orthorhombic Al$_2$PtPdLa$_2$ (space group Pmc2$_1$) by r²SCAN → electrons per atom (filled shells, Pt 5d) 8.9, band centre from the Fermi level (filled shells, Pt 5d) -3.85 eV, electrons per atom (filled shells, Al 3p) 2.0, band centre from the Fermi level (filled shells, Al 3p) -2.63 eV
hexagonal In$_6$Au$_4$K (space group P-6m2) by r²SCAN → permittivity at 633 nm (ε1) -18, permittivity at 633 nm (ε2) 18
Cu6GaO8Cl (space group Fm-3m) by HSE06 → sizes of the largest moments within atomic spheres (Cu) 0.71 μB, sizes of the largest moments within atomic spheres (O) 0.11 μB
orthorhombic NiSc$_2$Y (space group Cmcm) by r²SCAN → site moments (Y) 0.14 μB, site moments (Sc) 0.13 μB, site moments (Ni) 0.08 μB
C8H8ClNO (space group Cc) by r²SCAN+rVV10 → formation energy -0.19 eV/atom
Pm(SeO3)F (space group P21/m) by r²SCAN (remark: 4f levels left out) → theoretical band gap 4.53 eV
FrUI6 (space group C2) by r²SCAN+U → mean Bader charge (Fr) 0.88 e, mean Bader charge (U) 2.02 e, mean Bader charge (I) -0.48 e
Y2PtAg3 (space group Pmm2) by r²SCAN → density 8.89 g/cm³
monoclinic RuAg$_3$Cl$_2$F$_6$ (space group C2/m) by r²SCAN → electron density of states mass 16 m_e, effective density of conduction states at 300 K 1.6e+21 per cm³, distance to the next conduction band of its spin 0.00 eV, hole mass 2.1 m_e, hole density of states mass 3.0 m_e, effective density of valence states at 300 K 1.3e+20 per cm³
monoclinic RuFe$_2$Mn$_2$ (space group C2/m) by r²SCAN → net magnetic moment 0.00 μB/atom
C11H11AgN2O3S (space group P-1, no. 2) by HSE06 → theoretical band gap 2.59 eV
orthorhombic K$_2$Na(CO$_3$)(HCO$_3$)·2H$_2$O (space group Pnma) by r²SCAN+rVV10 → bulk modulus 25 GPa
orthorhombic Ir$_2$Ti$_2$Sc (space group Cmcm) by r²SCAN → states at the Fermi level per eV per atom of its element (Sc 3d) 0.28, states at the Fermi level per eV per atom of its element (Ti 3d) 0.67, states at the Fermi level per eV per atom of its element (Ir 5d) 0.36
orthorhombic Al$_4$BaO$_7$ (space group Pnma) by r²SCAN shifted to the HSE06 gap → refractive index at long wavelengths 1.63, electronic permittivity 2.65, refractive index at 589 nm 1.64, birefringence at long wavelengths 0.007, birefringence at 589 nm 0.007, Abbe number 62
monoclinic AuRbCsP (space group P2$_1$/m) by HSE06 → theoretical band gap 1.32 eV
monoclinic C$_{14}$H$_{14}$N$_4$O$_4$Zn (space group Cc) by r²SCAN+rVV10 shifted to the HSE06 gap → refractive index at 589 nm (along b) 1.69, refractive index at 589 nm (at 23° from a) 1.73, refractive index at 589 nm (at 52° from c) 1.81
triclinic C$_{22}$H$_{16}$N$_6$O$_{10}$Zn (space group P-1) by r²SCAN+rVV10 → electron density of states mass 6.0 m_e, effective density of conduction states at 300 K 3.7e+20 per cm³, distance to the next conduction band 0.04 eV, hole density of states mass 18 m_e, effective density of valence states at 300 K 1.9e+21 per cm³, distance to the next valence band 0.00 eV
monoclinic AlInLa$_2$O$_6$ (space group P2$_1$/c) by r²SCAN → electrons per atom (filled shells, La 5d) 1.1, band centre from the valence band top (filled shells, La 5d) -2.22 eV, electrons per atom (filled shells, La 4f) 0.2, band centre from the valence band top (filled shells, La 4f) -1.39 eV, electrons per atom (filled shells, In 5s) 0.5, band centre from the valence band top (filled shells, In 5s) -5.18 eV
monoclinic KBrCl (space group C2/m) by r²SCAN+rVV10 → shear modulus 6.5 GPa, Young's modulus 17.1 GPa, Poisson ratio 0.31, density 2.61 g/cm³, hydrostatic bulk modulus 14.9 GPa, universal anisotropy index 5.5
rhombohedral ScCo$_2$SbO$_6$ (space group R3) by r²SCAN+U shifted to the HSE06 gap → refractive index at long wavelengths 2.02, electronic permittivity 4.08, refractive index at 589 nm 2.07, birefringence at long wavelengths 0.045, birefringence at 589 nm 0.050, Abbe number 31
LiTl2MoCl6 (space group R-3m) by r²SCAN+U+rVV10 → volume 24.5 Å³/atom
tetragonal AlOs$_2$Sc$_3$ (space group P4/mmm) by r²SCAN → unscreened plasma energy of free electrons 4.83 eV, least unscreened plasma energy over polarisations 3.39 eV, lowest plasmon 13.82 eV, sunlight absorbed by an opaque piece 47 %, daylight through a 10 nm film 25 %, width of hyperbolic range 0.00 eV
TlF (space group P4/nmm) by r²SCAN+rVV10 → formation energy -1.89 eV/atom; vs measured: TlF (Pbcm): formation enthalpy = -324.7 kJ/mol (298 K)
trigonal CoMo$_2$TiP$_4$ (space group P-3m1) by r²SCAN → states at the Fermi level per eV per atom of its element (Ti 3d) 1.49, states at the Fermi level per eV per atom of its element (Mo 4d) 0.64, states at the Fermi level per eV per atom of its element (Co 3d) 0.79, states at the Fermi level per eV per atom of its element (P 3p) 0.16